First-principles data

crystal, space group, system, method, result
BiB3O6, C2, -, a fit to the RPA's screening (on r2SCAN's bands), range-separation parameter μ 1.40 Å⁻¹
monoclinic chromium iridium tantalum oxide (Cr₅IrTa₆O₂₄), "P2/m, #10", "(201̄) surface, on: cation", r2SCAN+U, H₂O adsorption energy at a metal or metalloid cation site -1.58 eV; NH₃ adsorption energy at a metal or metalloid cation site -2.45 eV; adsorption energy difference (H₂O minus NH₃) at a metal or metalloid cation site 0.86 eV
CsCuThSe3, Cmcm, -, r2SCAN, average volume per atom 31.1 Å³/atom
orthorhombic In₂YSbO₇, "Cmcm, #63", -, DD-r2SCANH with spin-orbit coupling, energy by which the lowest direct gap exceeds the band gap with the DD-r2SCANH functional 0.10 eV
monoclinic LuGeSe₃, "P2₁/c, #14", -, r2SCAN+D4, bulk modulus 50 GPa
orthorhombic titanium tungsten boride (TiW₂B₄), "Immm, #71", (110) surface, r2SCAN, γ_surf 2.67 J m-2
tetragonal Zr₃Au₄Sn₄ intermetallic, "I4̄2m, #121", temperature: 300, r2SCAN, "maximum directional lattice thermal conductivity at room temperature from the Boltzmann transport equation with r2SCAN 6.54 W/mK; isotropic average of the lattice thermal conductivity tensor at room temperature without isotopic disorder (phonon Boltzmann equation, r2SCAN meta-GGA) 6.47 W/mK; r2SCAN BTE 4ph share of heat-carrying phonon scattering at room temperature 3.7 %; phonon mean free path at which the normalized cumulative κL reaches 0.5 (BTE with r2SCAN, T = 300 K) 132.3 nm; lattice thermal conductivity κa at room temperature from r2SCAN BTE calculations 6.54 W/mK; lattice thermal cond. κ_latt ∥ b (T = 300 K, r2SCAN, Boltzmann eq.) 6.54 W/mK"
Mg3WO6, R-3, -, r2SCAN, volumetric mass density 5.61 g/cm³; decomposition energy ΔEd (compound minus competing phases) 26 meV/atom; cohesive energy Ec 5.77 eV/atom